Q: What does r2SCAN+rVV10 give for an isolated Cu adatom on one Mo layer pseudomorphic with W(110) (remark: this method missed its lab check on metal adatoms; the added element's arrangement is assumed)?
A: The adsorption energy from the free atom (negative if bound) is -3.717 eV.

Q: What does r2SCAN+rVV10 give for a single Cu self-adatom on Cu(110) under 3% biaxial compression (remark: this method missed its lab check on metal adatoms)?
A: The adsorption energy from the free atom (negative if bound) is -3.703 eV.

Task: estimate the rev-vdW-DF2 result for a lone Ni atom adsorbed on H-covered Si(100)-2×1 (two H per dimer, one on each Si atom) (remark: the same calculation in r2SCAN+rVV10 missed its lab check on metal adatoms; the adatom is metastable, as it's lower once it enters or rearranges the surface; it lies within the top layers, so is no ordinary adatom; the program warned about an electronic state).
Answer: adsorption energy from the free atom (negative if bound) -4.104 eV

Q: What does r2SCAN+rVV10 give for a single Ru adatom on the Ta(110) surface alloy with 25 at.% Ti in the outermost layer (remark: this method missed its lab check on metal adatoms; the slab's magnetism may be an artefact; the added element's arrangement is assumed)?
A: The adsorption energy from the free atom (negative if bound) is -6.933 eV.